cubic Y2O3 in Ia-3, Cu on Y's site, charge +1, spin 1/2, on the Y site with 6 O at a mean 2.28 Å, about C1 symmetry, nucleus: O with 3 Y at 2.27 to 2.37 Å, with the most spin by r²SCAN on HSE06 geometries (remark: in a test radical the isotropic part was over 25% off the all-electron value) → isotropic ¹⁷O hyperfine coupling a -87.7 MHz, axial ¹⁷O hyperfine coupling b (A∥ = a + 2b) -113 MHz
zircon-type hafnium silicate, Mn_Hf, charge -2, spin 5/2, about D2d symmetry, nucleus: O with 1 Si at 1.63 Å and 2 Hf at 2.07 to 2.33 Å, 4.57 Å from the atom with the most spin, mean of 4 alike by r²SCAN on HSE06 geometries (remark: in a test radical the isotropic part was over 25% off the all-electron value) → isotropic ¹⁷O hyperfine coupling a -0.52 MHz, axial ¹⁷O hyperfine coupling b (A∥ = a + 2b) -0.14 MHz
monoclinic zirconia, Ta_Zr-Cl_O complex, charge -1, spin 1/2, on the O site with 3 Zr at a mean 2.09 Å, about C1 symmetry, nucleus: O with 3 Zr at 2.08 to 2.27 Å and 1 Ta at 2.16 Å, 2.16 Å from the atom with the most spin by DD-PBE0 on HSE06 geometries (remark: this charge is never the stable one) → isotropic ¹⁷O hyperfine coupling a 0.33 MHz, axial ¹⁷O hyperfine coupling b (A∥ = a + 2b) -4.23 MHz, quadrupole coupling eQVzz/h of ¹⁷O -1.89 MHz, net spin on the atom (in its Voronoi cell) 0.041 electrons
sapphire (alumina), Ge_Al-C_O complex, charge 0, spin 1/2, about C1 symmetry, nucleus: O with 1 Ge at 1.89 Å and 3 Al at 1.89 to 1.97 Å, 2.92 Å from the atom with the most spin by PBEsol on HSE06 geometries → isotropic ¹⁷O hyperfine coupling a -8.05 MHz, axial ¹⁷O hyperfine coupling b (A∥ = a + 2b) -3.04 MHz, quadrupole coupling eQVzz/h of ¹⁷O -3.39 MHz, net spin on the atom (in its Voronoi cell) 0.018 electrons
monoclinic hafnium oxide in P2₁/c, Os_Hf, charge -1, spin 1/2, about C1 symmetry, nucleus: O with 1 Os at 2.01 Å and 2 Hf at 2.03 to 2.07 Å, 2.01 Å from the atom with the most spin by HSE06 hybrid DFT → isotropic ¹⁷O hyperfine coupling a -1.61 MHz, axial ¹⁷O hyperfine coupling b (A∥ = a + 2b) -5.24 MHz, quadrupole coupling eQVzz/h of ¹⁷O -3.39 MHz, field-gradient asymmetry η 0.75, net spin on the atom (in its Voronoi cell) 0.030 electrons, net p spin on the atom (in its PAW sphere) 0.013 electrons
A-type lanthanum oxide, Cr_La, charge -1, spin 2, about C1 symmetry, nucleus: O with 1 Cr at 2.05 Å and 3 La at 2.36 to 2.38 Å, 2.05 Å from the atom with the most spin by PBEsol on HSE06 geometries → isotropic ¹⁷O hyperfine coupling a 1.21 MHz, axial ¹⁷O hyperfine coupling b (A∥ = a + 2b) 1.12 MHz, quadrupole coupling eQVzz/h of ¹⁷O -2.12 MHz, net spin on the atom (in its Voronoi cell) 0.041 electrons
tetragonal strontium titanate in I4/mcm, Os_Ti, charge +2, spin 1, about C1 symmetry, nucleus: O with 1 Os at 1.96 Å, 1 Ti at 1.98 Å and 2 Sr at 2.74 to 2.75 Å, 1.96 Å from the atom with the most spin by HSE06 hybrid DFT (remark: some of the distortion may be the host's own) → isotropic ¹⁷O hyperfine coupling a -1.91 MHz, axial ¹⁷O hyperfine coupling b (A∥ = a + 2b) 4.61 MHz, quadrupole coupling eQVzz/h of ¹⁷O -4.46 MHz, field-gradient asymmetry η 0.02, net spin on the atom (in its Voronoi cell) 0.114 electrons, net s spin on the atom (in its PAW sphere) 0.001 electrons
beta-Ga2O3 in C2/m, Ca on Ga's site next to Cl on O's site, charge +2, spin 1, on the Ga site with 4 O at a mean 1.84 Å and the O site with 3 Ga at a mean 1.91 Å, about C1 symmetry, nucleus: O with 2 Ga at 1.85 to 1.90 Å and 1 Ca at 2.15 Å, 3.83 Å from the atom with the most spin by HSE06 hybrid DFT → isotropic ¹⁷O hyperfine coupling a -41.5 MHz, axial ¹⁷O hyperfine coupling b (A∥ = a + 2b) -35.6 MHz, quadrupole coupling eQVzz/h of ¹⁷O 7.96 MHz, field-gradient asymmetry η 0.78, net spin on the atom (in its Voronoi cell) 0.436 electrons, net s spin on the atom (in its PAW sphere) 0.013 electrons
HZO in Pc, Sr_Hf-F_O complex, polar orthorhombic phase, Hf and Zr in alternate (001) planes, charge 0, spin 1/2, on the O site with 2 Hf and 1 Zr at a mean 2.11 Å, about C1 symmetry, nucleus: O with 1 Hf at 2.01 Å, 1 Zr at 2.14 Å, 1 O at 2.26 Å and 1 Sr at 2.52 Å, 2.26 Å from the atom with the most spin by HSE06 hybrid DFT (remark: this charge is never the stable one; the defect's images may have set the spin's place) → isotropic ¹⁷O hyperfine coupling a -50.0 MHz, axial ¹⁷O hyperfine coupling b (A∥ = a + 2b) -73.3 MHz, quadrupole coupling eQVzz/h of ¹⁷O -7.47 MHz, field-gradient asymmetry η 0.44, net spin on the atom (in its Voronoi cell) 0.460 electrons, net s spin on the atom (in its PAW sphere) 0.009 electrons
4H-silicon carbide, Oᵢ-Si_C complex, 4H polytype, charge +1, spin 1/2, on the quasi-cubic site of C, about C1 symmetry, nucleus: O with 3 Si at 1.63 to 1.96 Å, part of the defect, 1.63 Å from the atom with the most spin by DD-PBE0 on HSE06 geometries (remark: this charge is never the stable one) → isotropic ¹⁷O hyperfine coupling a -69.8 MHz, axial ¹⁷O hyperfine coupling b (A∥ = a + 2b) -11.7 MHz, quadrupole coupling eQVzz/h of ¹⁷O 5.38 MHz, net spin on the atom (in its Voronoi cell) 0.079 electrons
rutile (titanium dioxide), Os_Ti, charge -1, spin 1/2, about C2h symmetry, nucleus: O with 3 Ti at 1.95 to 1.96 Å, 4.09 Å from the atom with the most spin, mean of 4 alike by r²SCAN on HSE06 geometries (remark: in a test radical the isotropic part was over 25% off the all-electron value) → isotropic ¹⁷O hyperfine coupling a -0.36 MHz, axial ¹⁷O hyperfine coupling b (A∥ = a + 2b) -0.41 MHz
α-quartz silica in P3₂21, Hᵢ-S_O complex, charge 0, spin 1/2, about C1 symmetry, nucleus: O with 2 Si at 1.60 to 1.61 Å, 2.4 Å from the atom with the most spin by DD-PBE0 on HSE06 geometries (remark: this charge is never the stable one) → isotropic ¹⁷O hyperfine coupling a -27.0 MHz, axial ¹⁷O hyperfine coupling b (A∥ = a + 2b) -3.60 MHz, quadrupole coupling eQVzz/h of ¹⁷O -5.71 MHz, net spin on the atom (in its Voronoi cell) 0.021 electrons